{"compound": "[CrF₂(OH)₃(H₂O)]2− in water", "system": "geometry: octahedral, multiplicity: 4", "method": "B3LYP-D4/C-PCM with no outer waters", "bond distance between Cr and F [Å]": 1.957, "minimum Cr–OH bond distance [Å]": 1.950, "max. chromium–hydroxide bond length r(Cr–OH) [Å]": 1.973, "chromium–water bond length [Å]": 2.196}
{"compound": "[CrF₂(H₂O)₄]+ (solvent: water)", "system": "geometry: octahedral, multiplicity: 4", "method": "B3LYP-D4/C-PCM with no outer waters", "bond distance between Cr and F [Å]": 1.858, "chromium–water bond length [Å]": 2.033}